Calculated properties

inward diffusion of N at the Si-terminated tetragonal WSi2(112) surface, the most weakly bound atom of an adsorbed layer of 9.7 N atoms/nm² (8 per cell), with the others left on the surface, from its most stable site on the surface to that up to 2.15 Å deep / BEEF-vdW + harmonic transition-state theory on rescaled rev-vdW-DF2 geometries and vibrations (remark: not checked against measurements; the layer reconstructs the surface, and other reconstructions may be lower; metastable, as a structure with one of the layer's atoms under the surface lies lower; the highest saddle may be that of a move along the surface) / decadic logarithm of the 200 °C rate coefficient in s⁻¹ -1.1 / decadic logarithm of the 300 °C rate coefficient in s⁻¹ 1.4 / decadic logarithm of the 400 °C rate coefficient in s⁻¹ 3.2
non-crystalline ZrSiO$_4$, reaction Zr-O + NH3 → Zr-NH2 + H-O of one molecule with one Zr-O bond, at one representative 2.19 Å Zr–O bond, attacked Zr coordinated by 7 O, leaving O by 1 Si and 2 Zr at 102° and 105° to that bond / transition-state theory on r2SCAN+rVV10 (remark: not checked against measurements; a learned potential made the glass; other bonds change too; may be several orders of magnitude too high; the search is unsure in glasses with a metal; includes the molecule's move from another atom, where it may react more easily; leaves out any barrier to the bond's final parting; no tunnelling or back reaction) / lg k at 25 °C (rate constant k in s⁻¹, reactant molecule already beside the bond) -11.5
diffusion of O toward the bulk at the stepped Rh(211) surface, 5.6 O/nm² (4/cell), weakest-bound adatom, surface → subsurface (≤ 2.15 Å deep), most stable site of each, rest on the surface / RPBE + harmonic transition-state theory on rescaled rev-vdW-DF2 geometries and vibrations (remark: not checked against measurements) / decadic logarithm of the 200 °C rate coefficient in s⁻¹ -12.7 / decadic logarithm of the 300 °C rate coefficient in s⁻¹ -8.3 / decadic logarithm of the 400 °C rate coefficient in s⁻¹ -5.2
inward diffusion of Cl at the Al/Sc-terminated Al3Sc(111) surface, 1.1 Cl atoms/nm², from its most stable site on the surface to that 2.15 to 4.3 Å deep / BEEF-vdW + harmonic transition-state theory on rescaled rev-vdW-DF2 geometries and vibrations (remark: not checked against measurements; the saddle leads to a state with a displaced host atom) / decadic logarithm of the 200 °C rate coefficient in s⁻¹ -45.9 / decadic logarithm of the 300 °C rate coefficient in s⁻¹ -35.8 / decadic logarithm of the 400 °C rate coefficient in s⁻¹ -28.7
outward migration of nitrogen at the Si/Ti-terminated (210) surface of TiSi, axes b < c < a, 1.0 N atoms/nm², from its most stable site 2.15 to 4.3 Å deep to that up to 2.15 Å deep / rev-vdW-DF2 + harmonic transition-state theory (remark: not checked against measurements) / decadic logarithm of the 200 °C rate coefficient in s⁻¹ 4.1 / decadic logarithm of the 300 °C rate coefficient in s⁻¹ 5.6 / decadic logarithm of the 400 °C rate coefficient in s⁻¹ 6.6
inward diffusion of O at the N-terminated ε-TaN(10-11) surface, the most weakly bound atom of an adsorbed layer of 4.8 O atoms/nm² (4 per cell), with the others left on the surface, from its most stable site on the surface to that up to 2.15 Å deep / RPBE + harmonic transition-state theory on rescaled rev-vdW-DF2 geometries and vibrations (remark: not checked against measurements; the saddle leads to a state with a displaced host atom; the saddle leads to a state with another adatom moved) / decadic logarithm of the 200 °C rate coefficient in s⁻¹ -17.6 / decadic logarithm of the 300 °C rate coefficient in s⁻¹ -12.3 / decadic logarithm of the 400 °C rate coefficient in s⁻¹ -8.5
non-crystalline ZnSnO$_3$, reaction Sn-O + NH3 → Sn-NH2 + H-O of one molecule with one Sn-O bond, at a representative 2.06 Å Sn–O bond, with the attacked Sn coordinated by 6 O, and the leaving O by 2 Zn and 2 Sn at 91°, 98° and 104° to that bond / transition-state theory on r2SCAN+rVV10 (remark: not checked against measurements; a learned potential made the glass; other bonds change too; may be several orders of magnitude too high; the search is unsure in glasses with a metal; includes the molecule's move from another atom, where it may react more easily; rough, as the saddle's unstable mode wasn't resolved; the attacked bond doesn't fully break; no tunnelling or back reaction) / lg k at 25 °C (rate constant k in s⁻¹, reactant molecule already beside the bond) 2.4
inward diffusion of H at the stepped Ru(10-15) surface, the most weakly bound atom of an adsorbed layer of 9.9 H atoms/nm² (10 per cell), with the others left on the surface, from its most stable site up to 2.15 Å deep to that 2.15 to 4.3 Å deep, no tunneling / BEEF-vdW + harmonic transition-state theory on rescaled rev-vdW-DF2 geometries and vibrations (remark: not checked against measurements) / decadic logarithm of the 200 °C rate coefficient in s⁻¹ 5.5 / decadic logarithm of the 300 °C rate coefficient in s⁻¹ 6.8 / decadic logarithm of the 400 °C rate coefficient in s⁻¹ 7.8
non-crystalline Zr$_2$Al$_2$O$_7$, reaction Zr-O + H2 → Zr-H + H-O of one molecule with one Zr-O bond, at one representative 2.17 Å Zr–O bond, attacked Zr coordinated by 7 O, leaving O by 1 Al and 2 Zr at 97° and 107° to that bond / transition-state theory on r2SCAN+rVV10 (remark: not checked against measurements; a learned potential made the glass; other bonds change too; may be several orders of magnitude too high; the search is unsure in glasses with a metal; rough, as the saddle's unstable mode wasn't resolved; the attacked bond doesn't fully break; no tunnelling or back reaction) / lg k at 25 °C (rate constant k in s⁻¹, reactant molecule already beside the bond) -16.7 / log10 per-bond rate (s⁻¹, equilibrated with 1 bar of gas, 25 °C) -34.1
non-crystalline Nb$_2$O$_5$, reaction Nb-O + NH3 → Nb-NH2 + H-O of one molecule with one Nb-O bond, for one 3.39 Å Nb–O bond chosen for its low-energy transition state, attacked Nb coordinated by 5 O, leaving O by 2 Nb, Nb–O–Nb angles 113° and 134° to that bond / transition-state theory on r2SCAN+rVV10 (remark: not checked against measurements; a learned potential made the glass; other bonds change too; the search is unsure in glasses with a metal; includes the molecule's move from another atom, where it may react more easily; the attacked bond doesn't fully break; no tunnelling or back reaction) / lg k at 400 °C (rate constant k in s⁻¹, reactant molecule already beside the bond) 6.2 / lg k at 900 °C (rate constant k in s⁻¹, reactant molecule already beside the bond) 9.1
non-crystalline In$_2$O$_3$, reaction In-O + NH3 → In-NH2 + H-O of one molecule with one In-O bond, one site picked for a low TS, d(In–O) = 2.21 Å, CN(attacked In) = 5 O, CN(leaving O) = 4 In, ∠In–O–In = 86°, 94°, 146° to the bond / transition-state theory on r2SCAN+rVV10 (remark: not checked against measurements; a learned potential made the glass; other bonds change too; may be several orders of magnitude too high; the search is unsure in glasses with a metal; no tunnelling or back reaction) / lg k at 25 °C (rate constant k in s⁻¹, reactant molecule already beside the bond) 8.4
O penetration into Pd(111), O overlayer of areal density 5.0 nm⁻² (3 atoms per cell), most weakly held atom penetrating from its optimal site no more than 2.15 Å beneath the surface to its optimal site 2.15 to 4.3 Å beneath it, remainder left adsorbed / rev-vdW-DF2 + harmonic transition-state theory (remark: not checked against measurements) / decadic logarithm of the 200 °C rate coefficient in s⁻¹ -5.3 / decadic logarithm of the 300 °C rate coefficient in s⁻¹ -2.1 / decadic logarithm of the 400 °C rate coefficient in s⁻¹ 0.1
outward F diffusion at the Ru/Si-terminated (110) facet of CsCl-type RuSi, 1.4 F/nm², most stable site at 2.15–4.3 Å depth → most stable site at depth ≤ 2.15 Å / RPBE + harmonic transition-state theory on rescaled rev-vdW-DF2 geometries and vibrations (remark: not checked against measurements; the shallow and deep sites lie at nearly one depth; rough, as the saddle is mainly a motion of other atoms) / decadic logarithm of the 200 °C rate coefficient in s⁻¹ 11.7 / decadic logarithm of the 300 °C rate coefficient in s⁻¹ 11.9 / decadic logarithm of the 400 °C rate coefficient in s⁻¹ 12.1
amorphous InGaZnO4, reaction Ga-O + NH3 → Ga-NH2 + H-O of one molecule with one Ga-O bond, at one 1.84 Å bond picked as typical, with the attacked Ga bonded to 4 O, and the leaving O to 2 Ga and 1 Zn at angles of 118° and 122° to the bond / transition-state theory on r2SCAN+rVV10 (remark: not checked against measurements; a learned potential made the glass; other bonds change too; the search is unsure in glasses with a metal; includes the molecule's move from another atom, where it may react more easily; rough, as the saddle's unstable mode wasn't resolved; the attacked bond doesn't fully break; no tunnelling or back reaction) / lg k at 400 °C (rate constant k in s⁻¹, reactant molecule already beside the bond) 0.4 / lg k at 900 °C (rate constant k in s⁻¹, reactant molecule already beside the bond) 6.0
inward diffusion of H at the Si-terminated C49-TiSi2(021) surface, axes a < c < b, the most weakly bound atom of an adsorbed layer of 9.8 H atoms/nm² (8 per cell), with the others left on the surface, from its most stable site on the surface to that up to 2.37 Å deep, no tunneling / r2SCAN+rVV10 + harmonic transition-state theory on rescaled rev-vdW-DF2 geometries and vibrations (remark: not checked against measurements; the real surface would probably be partly covered by its own adatoms) / decadic logarithm of the 200 °C rate coefficient in s⁻¹ 0.9 / decadic logarithm of the 300 °C rate coefficient in s⁻¹ 3.0 / decadic logarithm of the 400 °C rate coefficient in s⁻¹ 4.5
non-crystalline La$_2$Si$_2$O$_7$, reaction Si-O + HCl → Si-Cl + H-O of one molecule with one Si-O bond, for cleavage of one typical Si–O bond of length 1.69 Å, Si center bound to 4 O, departing O bound to 2 Si and 1 La, angles at O of 90° and 135° to the bond / transition-state theory on r2SCAN+rVV10 (remark: not checked against measurements; a learned potential made the glass; other bonds change too; the search is unsure in glasses with a metal; the highest of 3 saddles; includes the molecule's move from another atom, where it may react more easily; leaves out any barrier to the bond's final parting; no tunnelling or back reaction) / lg k at 400 °C (rate constant k in s⁻¹, reactant molecule already beside the bond) 12.2 / lg k at 900 °C (rate constant k in s⁻¹, reactant molecule already beside the bond) 12.7